Computed values

We ran RPBE on Al$_{2}$Cu$_{4}$Sr (#140) (remark: +3.15 eV on another face) and found that its RPBE ΔE$_{ads}$(*C) is 2.55 eV.
When the (001) facet of Ag$_{6}$CaSi$_{2}$ (#123) is calculated with RPA, on RPBE's structures, the E$_{ads}$^RPA(CO) is -0.21 eV.
When N$_{6}$UY$_{5}$ (#12) is calculated with DFT-r2SCAN, the G is 120 GPa and the tensile modulus is 292 GPa.
When F$_{5}$SrTb (#14) is calculated with DFT-r2SCAN, the ρ$_{calc}$ is 5.76 g/cm³ and the decomposition energy (negative if stable) is 76 meV per atom.
We ran r2SCAN+rVV10 on TiTaRe2 (Fm-3m) and found that its magnetization M is 0.00 μB per atom.
When Co$_{2}$Ge$_{2}$Np (#139) is calculated with DFT-r2SCAN, the highest magnetic moment on any atom is 3.63 Bohr magnetons, the magnetic polarization J is 0.00 T, the absolute spin polarisation at the Fermi level is 0.00 % and the energetic preference for ferromagnetism over the lowest-lying alternative ordering is -87 meV per magnetic atom.
When MgSc$_{4}$ (#139) is calculated with r2SCAN+rVV10, the bulk modulus K is 54 GPa.
We ran DFT-r2SCAN on Ba$_{6}$OPd$_{2}$ (#15) and found that its ρ$_{calc}$ is 4.32 g/cm³, its decomposition energy (negative if stable) is 49 meV per atom, its atomisation energy per atom is 3.46 eV atom⁻¹ and its density of states at the Fermi level is 0.67 per eV per atom.
We ran DFT-r2SCAN on Au$_{4}$Pd$_{4}$Ta (#139) and found that its bulk modulus K is 177 GPa.
We ran DFT-r2SCAN on B$_{6}$Ba$_{6}$CaHfO$_{18}$ (#148) and found that its cell volume per atom is 14.2 Å³ per atom.
When HfZr$_{7}$ (#187) is calculated with DFT-r2SCAN, the ρ$_{calc}$ is 7.25 g/cm³, the decomposition energy (negative if stable) is 24 meV per atom, the atomisation energy per atom is 5.76 eV atom⁻¹ and the density of states at the Fermi level is 0.74 per eV per atom.
We ran DFT-r2SCAN on the (010) surface of YZr2Sn (Cmcm) and found that its workfunction is 2.90 eV.
When Ge$_{2}$Pt$_{3}$ (#62) (element: Pt) is calculated with r2SCAN, initial state alone, the mean initial-state Pt 4f7/2 core-level binding energy is 71.27 eV and the span of 4f7/2 core-level energies over all platinum sites without final-state effects is 0.06 eV.
We ran the study of doping limits (r2SCAN, against HSE06's band edges) on GaAl3N4 (Pm) and found that its E$_{CBM}$ − E$_{pin}$ for n-type doping is -0.07 eV, its p-type doping limit relative to the valence band maximum is 0.23 eV and its lower of the n-type and p-type doping limits is -0.07 eV.
We ran DFT-r2SCAN on B$_{2}$CoRu$_{2}$ (#127) and found that its cell volume per atom is 9.6 Å³ per atom.
We ran DFT-r2SCAN on the (010) surface of Mn2Pt5Ge (Pbam) and found that its workfunction is 5.00 eV.